Calculated properties

Crystal  Case  Method  Remark  Result
Mo(H) Σ3 (111)/[11̄0] symmetric tilt grain boundary, bcc Mo host with H at the boundary  areal solute density 1/0.69 nm⁻²  r2SCAN  only its sign was checked against measurements  change in ideal work of separation per segregant atom, Rice-Wang thermodynamic model, segregant remaining at its as-fractured site (negative if embrittling) -0.31 eV; change in work of separation per unit area (solute left in its as-cleaved position) -0.07 J m-2
polar orthorhombic (Pca21) HfO2 with Ca on 3.12% of the cation sites and compensating vacancies on 1.56% of the O sites  (111) film at -3% biaxial strain, one quasi-random Hf31CaO63 cell, uniform polarization reversal through the tetragonal structure  HSE06 on r2SCAN+rVV10 geometries  not checked against measurements; the tetragonal structure is no minimum here, so the path may pass by others  ΔEsw (switching barrier) 32.5 meV per formula unit
InGaZnO₄ in the amorphous phase  Zn atom (bonded to 4 O at 1.90 to 2.14 Å), quenched structure 2, no defects  r2SCAN with semicore states  such values missed their lab check; a learned potential made the glass  ⁶⁷Zn quadrupole coupling constant (C_Q) -25.6 MHz
polar orthorhombic (Pca21) HfO2  (101) film at +2% biaxial strain, lowest unconstrained path found for polarization reversal in 32 formula units  r2SCAN+rVV10  not checked against measurements  ΔEsw (switching barrier) 54.4 meV per formula unit
the bcc Mo(110) / 2 atomic planes of bcc Ta(110) / bcc Mo(110) junction  listed from the bottom up, strained by up to 3.1%, close-packed rows parallel  r2SCAN  an idealized interface  electrons lost per unit area by the lower Mo (Bader analysis, negative if gained) -2.3 e/nm²; Bader charge per area on the Ta (positive = electron loss) 4.6 e/nm²; upper molybdenum net Bader charge per unit area -2.3 e/nm²
the gas-phase dissociation Mg(NMe2)(OH) → Mg(NMe2) + OH  -  PBE0-D3(BJ)//ωB97X-D3(BJ)  not checked against measurements  BDE at 0 K 4.40 eV
α-Al₂O₃ (0001) (hydroxylated, bridging OH: 15.3 nm⁻²)  surface O atom (bonded to H and 2 Al, and to Hf of the adsorbate; donating 2 H bonds to O; 0.1 Å above the adsorbate-free surface's top heavy atom; one of 2 alike) beside the adsorbed product of the step O-H* + Hf(NEt2)4 → O-Hf(NEt2)3* + HNEt2, coverage = 0.73/nm2  r2SCAN ΔSCF on r2SCAN+rVV10 geometries  its lab check passed, but had no case like this; the product may have lower forms  O 1s core-electron binding energy (CEBE) from the adsorbate-free substrate's vacuum level on a scale anchored to one measured line 535.70 eV; O 1s chemical shift referenced to the substrate's own O 1s line 1.46 eV; initial-state term of ΔEB(O 1s) relative to the substrate line 1.10 eV; final-state contribution to the O 1s core-level shift relative to the substrate peak 0.36 eV
Hf(OH)₃–OHf(OH)₃ + H2O (aqueous Hf–O cleavage, HfO₂ cluster model)  hydrolysis in pure H₂O, 3 explicit waters in addition to the reactants  PBE0-D3(BJ)/SMD//B3LYP-D4  this method missed its lab check; includes the metal's uptake of water; the metal may hold too few waters; forms with a further bridge, which can be much lower, were left out  G_rel of the reactant complex (RC) at 25 °C, with the infinitely separated reactants set to zero -82.5 kJ mol⁻¹; Gibbs energy of the activated complex for hafnium–oxygen bond rupture minus that of the isolated reactants at 25 °C -23.0 kJ mol⁻¹; G(product complex) − G(separated reactants) at 25 °C -47.4 kJ mol⁻¹